A Si atom (in C2H6ClSi; bonded to 2 C and Cl, and to Rh of the surface) of reacted SiMe2Cl2 (split into C2H6ClSi (on Rh) and Cl (on Rh)) on bare Rh(111) (coverage 1.01 per nm²) was studied in RPBE ΔSCF on r2SCAN+rVV10 geometries (remark: not checked against measurements; other products may be lower), where its core-level Si 2p3/2 binding-energy shift (relative to Si bonded to 2 C and 2 Cl in gaseous SiMe2Cl2, after adding the adsorbate-free surface's work function) equals -2.96 eV.

the gas-phase reaction AlMe2(iPr) → AlMe2 + iPr was studied in ωB97M-V//PBE0-D3(BJ) (remark: not checked against measurements), where its bond dissociation enthalpy at 298 K equals 309.2 kJ mol⁻¹, its ΔrG (298 K, 1 bar) equals 259 kJ mol⁻¹, its ΔrG (500 K, 1 bar) equals 224 kJ mol⁻¹ and its ΔrG (700 K, 1 bar) equals 189 kJ mol⁻¹.